compound & system & method & remark & energetically favoured defect charge q throughout the energy gap of 4H-SiC [e] \\
\hline
C in place of Si close to the boundary between the SiO$_{2}$ film and the 4H-SiC(1$\bar{1}$00) substrate & 4H-SiC side of interface 2, depth 2.1 Å, site with 4 C neighbors & HSE06 & one site in one model; shallow levels aren't counted & 0.00 \\